With PBEsol, we obtain for the (110) surface of CoTi in Pm-3m (8.3 Å film) (remark: doubtful) a mean nearest-neighbour (NN) spacing of 2.446 Å, a film thickness (nucleus to nucleus) of 6.350 Å and a min. internuclear distance of 2.345 Å.
Calculations on the (11-20) surface of CuCrS2 in R3m (3.5 Å film) with PBEsol yield a mean nearest-neighbour (NN) spacing of 2.215 Å, a film thickness (nucleus to nucleus) of 2.136 Å and a min. internuclear distance of 2.201 Å.
Calculations on the (11-20) face of Ga3AsSb2 in No. 156 (6.3 Å thick film) with PBEsol yield a mean nearest-neighbour (NN) spacing of 2.549 Å, a film thickness (nucleus to nucleus) of 4.902 Å and a min. internuclear distance of 2.433 Å.
Calculations on the (10-10) face of MoN in No. 194 (4.9 Å thick film) with PBEsol yield a mean nearest-neighbour (NN) spacing of 2.069 Å, a film thickness (nucleus to nucleus) of 3.782 Å and a min. internuclear distance of 2.066 Å.